Simulation summary

At the DFT (r2SCAN) level, Hf3GaC2 (P6_3/mmc, #194) shows a formation energy of -0.95 eV/atom. At the r2SCAN+rVV10 level, ZrSe2S (P21/m) (at 600 K) shows a median free path (heat carriers) of 4.3 nm, a median speed (heat carriers) of 2.1 km/s and a median lifetime (heat carriers) of 2.1 ps. At the DFT (r2SCAN) level, Ni5Si (Cmmm, #65) shows a highest phonon frequency of 339 cm-1, a mean phonon frequency of 225 cm-1, a Debye temperature of the mean phonon frequency of 431 K, a widest phonon gap of 0 cm-1, a zero point energy of 41.8 meV/atom and an isochoric specific heat at 298 K of 0.419 J/(g K). At the r2SCAN+SOC level, p-type conduction in AgAuIn2O4 (P-6m2, #187) (remark: The undoped crystal's own electrons and holes change the coefficient by 10 μV/K or more up to 10²⁰ per cm³ at 300 K, up to 10²¹ at 600 K and up to 10²¹ at 900 K, and the second set's often at heavier doping and lower temperature too. Those values hang on the overlap, and on giving electrons and holes the same relaxation time. r2SCAN can close a real gap. HSE06 gives these bands a gap of 0.59 eV) shows a Seebeck coefficient at 300 K (doping 1e+18 per cm³) of 64 μV/K, a Seebeck coefficient at 300 K (doping 1e+19 per cm³) of 72 μV/K, a Seebeck coefficient at 300 K (doping 1e+20 per cm³) of 118 μV/K and a Seebeck coefficient at 300 K (doping 1e+21 per cm³) of 87 μV/K.